DFT results

Zn3Ga3Al [R-3], neutral Al vacancy, 28-atom cell; r2SCAN meta-GGA; density of electronic states g(E) within roughly 0.4 eV on either side of the Fermi level: 0.291 states/eV per atom
MgFeRhPt [F4̄3m], Mg_Fe×, simulation box of 32 atoms; DFT (PBEsol); density of electronic states g(E) within roughly 0.4 eV on either side of the Fermi level: 0.745 states/eV per atom; spin polarisation of the electronic states near the Fermi level: -69.96 %; net magnetic moment of the simulation cell (spin only): 28.93 Bohr magnetons; max. atomic spin moment ms: 3.244 Bohr magnetons
Sn₅Ge₂Si₅ [P3m1], V_Si× (site 3 of 5), simulation box of 36 atoms; HSE06 hybrid DFT; density of electronic states g(E) within roughly 0.4 eV on either side of the Fermi level: 0.162 states/eV per atom
SrCa₃AgPd₃ [Pmm2]; r2SCAN meta-GGA; density of electronic states g(E) within roughly 0.4 eV on either side of the Fermi level: 0.341 states/eV per atom
Y₈C₄Bi [C2/m]; r2SCAN meta-GGA; density of electronic states g(E) within roughly 0.4 eV on either side of the Fermi level: 0.683 states/eV per atom
Hf₃Pd₄Ge₂Si₂ [C2/m], Ta_Hf (13-fold site), site fraction 1/9; r2SCAN+SOC; density of electronic states g(E) within roughly 0.4 eV on either side of the Fermi level: 0.343 states/eV per atom
RhNiCu₂Al₄ [Amm2], V_Rh×, simulation box of 32 atoms; OFR2; density of electronic states g(E) within roughly 0.4 eV on either side of the Fermi level: 0.295 states/eV per atom
Ba3Fe2InO9 [P-3m1], Mn substituting for Fe, 1 in 4; r2SCAN+rVV10; density of electronic states g(E) within roughly 0.4 eV on either side of the Fermi level: 0.133 states/eV per atom; spin polarisation of the electronic states near the Fermi level: 35.66 %; net magnetic moment of the simulation cell (spin only): 13 Bohr magnetons; max. atomic spin moment ms: 3.041 Bohr magnetons